amorphous In-Ga-Zn oxide (In:Ga:Zn = 3:2:1), Ga atom (bonded to 4 O at 1.79 to 1.90 Å), defect-free, quenched sample 7
functional: HSE06 on r2SCAN geometries
remark: such values missed their lab check; a learned potential made the glass
quadrupole coupling C_Q of ⁷¹Ga: -27.1 MHz

In-Ga-Zn oxide (amorphous, 1:2:1 metal atomic ratio), Ga atom (bonded to 4 O; to 5 O without the defect; 2.50 Å from the defect) at an O vacancy holding two H (charge +2; as one H on metal and a hydroxyl; the missing O was bonded to 2 In, 1 Ga and 1 Zn; nearest metals Zn at 2.0 Å, In at 2.2 Å, In at 2.3 Å, Ga at 2.5 Å and In at 3.4 Å)
functional: DFT-r2SCAN
remark: such values missed their lab check; a learned potential made the glass
quadrupole coupling C_Q of ⁷¹Ga: 13.5 MHz
field-gradient asymmetry η: 0.40

In-Ga-Zn oxide (amorphous, 1:3:2 metal atomic ratio), Ga atom (bonded to 5 O; to 6 O without the defect; 2.22 Å from the defect) at an O vacancy with one H 3.9 Å away (charge -1; as H on metal; the missing O was bonded to 2 Ga and 1 Zn; the metals nearest to the vacant site are Zn at 1.2 Å, Ga at 1.8 Å, Ga at 2.2 Å, Zn at 3.1 Å and Zn at 3.6 Å)
functional: DFT-r2SCAN
remark: such values missed their lab check; a learned potential made the glass; metals trap two of the electrons, and in HSE06 such forms are almost never as stable as charge +1; includes a lasting rearrangement of the glass
quadrupole coupling C_Q of ⁷¹Ga: -10.9 MHz
field-gradient asymmetry η: 0.67

a-GaZnO (Ga:Zn = 2:1), Ga atom (neighbours O at 1.83, 1.86 and 1.87 Å; H at 1.57 Å; nearest metal Ga at 2.98 Å; 1.57 Å from the defect) at an O vacancy holding one H (charge -1; as H on metal; the missing O was bonded to 2 Ga and 1 Zn; nearest metals Ga at 1.7 Å, Zn at 2.0 Å, Ga at 2.5 Å, Zn at 3.0 Å and Ga at 3.1 Å)
functional: DFT-r2SCAN
remark: such values missed their lab check; a learned potential made the glass; metals trap two of the electrons
quadrupole coupling C_Q of ⁷¹Ga: 15.8 MHz
field-gradient asymmetry η: 0.63

In-Ga-Zn oxide (amorphous, 3:1:2 metal atomic ratio), Ga atom (bonded to 4 O; 3.89 Å from the defect) at an O vacancy holding two H (charge +2; as one H on metal and a hydroxyl; the missing O was bonded to 4 In; nearest metals In at 2.1 Å, In at 2.3 Å, In at 2.3 Å, In at 2.6 Å and Ga at 3.5 Å)
functional: DFT-r2SCAN
remark: such values missed their lab check; a learned potential made the glass
quadrupole coupling C_Q of ⁷¹Ga: 11.5 MHz
field-gradient asymmetry η: 0.59

non-crystalline Ga$_2$O$_3$, Ga atom (bonded to 4 O; to 5 O without the defect; 2.31 Å from the defect) at an O vacancy (charge 0; the missing O was bonded to 3 Ga; nearest metals Ga at 1.4 Å, Ga at 1.7 Å, Ga at 2.3 Å, Ga at 3.3 Å and Ga at 3.4 Å)
functional: HSE06 on r2SCAN geometries
remark: such values missed their lab check; a learned potential made the glass; includes a lasting rearrangement of the glass
quadrupole coupling C_Q of ⁷¹Ga: 33.8 MHz

a-InGaO (In:Ga = 1:1), Ga atom (bonded to 4 O at 1.84 to 1.92 Å), no defects, quench #7
functional: DFT-r2SCAN
remark: such values missed their lab check; a learned potential made the glass
quadrupole coupling C_Q of ⁷¹Ga: -20.4 MHz
field-gradient asymmetry η: 0.81

a-GaZnO (Ga:Zn = 1:1), Ga atom (bonded to 4 O at 1.83 to 1.87 Å) (the higher in coupling of 2 such), no defects, quench #7
functional: HSE06 on r2SCAN geometries
remark: such values missed their lab check; a learned potential made the glass
quadrupole coupling C_Q of ⁷¹Ga: 19.0 MHz